DFT results

Ga$_2$In$_2$S$_3$Se (Cm), +3% biaxial strain in the (100) plane | HSE06+D3(BJ) | wavenumber of the lowest-lying optical phonon at the Brillouin zone centre (negative if imaginary): 54.85 cm⁻¹
Ba2LaTaO6 (R-3), +2.4% uniaxial strain along [1-100], other dimensions held | PBEsol | wavenumber of the lowest-lying optical phonon at the Brillouin zone centre (negative if imaginary): 41.61 cm⁻¹
B3 beryllium selenide, +2.4% biaxial strain in the (111) plane, other dimensions held | CAM-B3LYP | wavenumber of the lowest-lying optical phonon at the Brillouin zone centre (negative if imaginary): 465.2 cm⁻¹
ordered GaAs$_{0.25}$Sb$_{0.75}$ (P3m1), on the lattice of In4AsSb3 | r2SCAN | wavenumber of the lowest-lying optical phonon at the Brillouin zone centre (negative if imaginary): 39.98 cm⁻¹
Ag$_2$CuSiTe$_4$ (I$\bar{4}$2m), +3% uniaxial strain along [001], other dimensions held | PET-OMAD-S (machine-learned potential) | wavenumber of the lowest-lying optical phonon at the Brillouin zone centre (negative if imaginary): 45.46 cm⁻¹
Nb2FePtSn2 (I-42d), +1.5% biaxial strain in the (100) plane | r2SCAN | wavenumber of the lowest-lying optical phonon at the Brillouin zone centre (negative if imaginary): 92.17 cm⁻¹
BaRh$_2$Sn (R$\bar{3}$m), +1.5% uniaxial strain along [0001], other dimensions held | PBEsol | wavenumber of the lowest-lying optical phonon at the Brillouin zone centre (negative if imaginary): 53.58 cm⁻¹
Al$_3$AsInPSb$_2$ (Amm2) | PET-OMAD-S (machine-learned potential) | wavenumber of the lowest-lying optical phonon at the Brillouin zone centre (negative if imaginary): 46.07 cm⁻¹
AuCaSiZn$_2$ (I4mm), -2.4% uniaxial strain along [100] | HSE06 | wavenumber of the lowest-lying optical phonon at the Brillouin zone centre (negative if imaginary): 91.80 cm⁻¹
ScSeCl (Pmmn) | LDA | wavenumber of the lowest-lying optical phonon at the Brillouin zone centre (negative if imaginary): 84.84 cm⁻¹
CrNb$_6$ (C2/m), +0.5% uniaxial strain along [100] | r2SCAN | wavenumber of the lowest-lying optical phonon at the Brillouin zone centre (negative if imaginary): 90.97 cm⁻¹
AgHg2GaSe2S2 (Cm) | PBEsol | wavenumber of the lowest-lying optical phonon at the Brillouin zone centre (negative if imaginary): 20.67 cm⁻¹